r²SCAN+rVV10 shifted to the HSE06 gap predicts that RbPdPSe4 (I4/mcm) has a refractive index at 589 nm (across c) of 2.20 and a refractive index at 589 nm (along c) of 2.90. r²SCAN shifted to the HSE06 gap gives Ag2TaV2S6 (P-1, no. 2) a refractive index at 589 nm (at 17° from b) of 3.19, a refractive index at 589 nm (at 46° from c) of 2.85 and a refractive index at 589 nm (at 40° from a) of 4.02. r²SCAN shifted to the HSE06 gap gives NaPO3 (Pnma, no. 62) a refractive index at 589 nm (along a) of 1.52, a refractive index at 589 nm (along b) of 1.51 and a refractive index at 589 nm (along c) of 1.52. Experiment gives NaPO3 (amorphous) a refractive index of 1.485 (at 589 nm, metaphosphate glass) and a refractive index of 1.482 (at 589 nm). r²SCAN+U+rVV10 shifted to the HSE06 gap predicts that K2MnSnBr6 (R-3) has a refractive index at 589 nm (across c) of 2.11 and a refractive index at 589 nm (along c) of 2.07. r²SCAN+rVV10 shifted to the HSE06 gap predicts that ordered RbI0.5Cl0.5 (R-3m, no. 166) has a refractive index at 589 nm (across c) of 1.67 and a refractive index at 589 nm (along c) of 1.68. r²SCAN shifted to the HSE06 gap gives Tl3Ca2SbO6 (C2/m, no. 12) a refractive index at 589 nm (nearly perpendicular to the ab plane) of 2.65, a refractive index at 589 nm (at 7° from a) of 2.79 and a refractive index at 589 nm (along b) of 2.82. r²SCAN shifted to the HSE06 gap predicts that RbSr2CdF8 (Pmmm, no. 47) has a refractive index at 589 nm (along a) of 1.47, a refractive index at 589 nm (along b) of 1.58 and a refractive index at 589 nm (along c) of 1.47. r²SCAN+rVV10 shifted to the HSE06 gap gives C18H16CoN14O2 (P-1) a refractive index at 589 nm (at 44° from b) of 1.55, a refractive index at 589 nm (at 51° from b) of 1.82 and a refractive index at 589 nm (at 37° from c) of 1.89. r²SCAN shifted to the HSE06 gap gives NpH3 (Cmc21, no. 36) a refractive index at 589 nm (along a) of 3.03, a refractive index at 589 nm (along b) of 2.97 and a refractive index at 589 nm (along c) of 3.05. r²SCAN+U shifted to the HSE06 gap predicts that Mn6O7F5 (P1, no. 1) has a refractive index at 589 nm (at 41° from a) of 2.00, a refractive index at 589 nm (at 39° from c) of 2.26 and a refractive index at 589 nm (at 49° from a) of 2.37. r²SCAN shifted to the HSE06 gap predicts that rutile ZnF2 (P42/mnm, no. 136) has a refractive index at 589 nm (across c) of 1.50 and a refractive index at 589 nm (along c) of 1.53. Experiment gives it a refractive index of 1.495 (at 589 nm, in the basal plane) and a refractive index of 1.525 (at 589 nm, along c). r²SCAN+U shifted to the HSE06 gap predicts that Gd3MoO7 (P212121) has a refractive index at 589 nm (along a) of 2.31, a refractive index at 589 nm (along b) of 2.33 and a refractive index at 589 nm (along c) of 2.40. r²SCAN+rVV10 shifted to the HSE06 gap predicts that CuPO4 (Cc, no. 9) has a refractive index at 589 nm (nearly perpendicular to the ab plane) of 2.23, a refractive index at 589 nm (along b) of 2.47 and a refractive index at 589 nm (at 10° from a) of 3.17. r²SCAN shifted to the HSE06 gap predicts that NaInCl2F2 (P2/c, no. 13) has a refractive index at 589 nm (at 47° from a) of 1.65, a refractive index at 589 nm (along b) of 1.66 and a refractive index at 589 nm (at 30° from c) of 1.72. r²SCAN+rVV10 shifted to the HSE06 gap gives C16H20Cl2FeMnN6O2 (P-1) a refractive index at 589 nm (at 36° from c) of 1.64, a refractive index at 589 nm (at 33° from a) of 1.75 and a refractive index at 589 nm (at 27° from b) of 1.80. r²SCAN shifted to the HSE06 gap gives Tm3O4Cl (Cmcm, no. 63) a refractive index at 589 nm (along a) of 1.89, a refractive index at 589 nm (along b) of 1.88 and a refractive index at 589 nm (along c) of 1.89. r²SCAN+rVV10 shifted to the HSE06 gap gives C18H26Lu2N2O20 (P-1, no. 2) a refractive index at 589 nm (at 50° from b) of 1.54, a refractive index at 589 nm (at 40° from b) of 1.74 and a refractive index at 589 nm (at 38° from a) of 1.76. r²SCAN+rVV10 shifted to the HSE06 gap predicts that Pb3(BO3)2 (C2/m, no. 12) has a refractive index at 589 nm (at 31° from a) of 2.07, a refractive index at 589 nm (along b) of 2.22 and a refractive index at 589 nm (at 28° from c) of 2.24. r²SCAN+rVV10 shifted to the HSE06 gap gives C28H40N2 (P-1) a refractive index at 589 nm (at 42° from c) of 1.59, a refractive index at 589 nm (at 49° from a) of 1.73 and a refractive index at 589 nm (at 28° from b) of 1.84. r²SCAN+rVV10 shifted to the HSE06 gap predicts that Na2Sr5Cl12 (C2/m, no. 12) has a refractive index at 589 nm (along b) of 1.66, a refractive index at 589 nm (along a) of 1.67 and a refractive index at 589 nm (perpendicular to the ab plane) of 1.68. r²SCAN+rVV10 shifted to the HSE06 gap gives C20H22F4O6S2 (C2) a refractive index at 589 nm (at 10° from c) of 1.59, a refractive index at 589 nm (along b) of 1.70 and a refractive index at 589 nm (at 17° from a) of 1.78. r²SCAN+U shifted to the HSE06 gap gives Y3MoO7 (C2221, no. 20) a refractive index at 589 nm (along a) of 2.26, a refractive index at 589 nm (along b) of 2.19 and a refractive index at 589 nm (along c) of 2.06. r²SCAN+rVV10 shifted to the HSE06 gap predicts that BaZrSeS2 (P4/mmm) has a refractive index at 589 nm (across c) of 3.36 and a refractive index at 589 nm (along c) of 3.61. r²SCAN+rVV10 shifted to the HSE06 gap predicts that TlRuO4Cl (C2/m, no. 12) has a refractive index at 589 nm (along b) of 2.18, a refractive index at 589 nm (at 47° from a) of 2.37 and a refractive index at 589 nm (at 35° from c) of 5.02.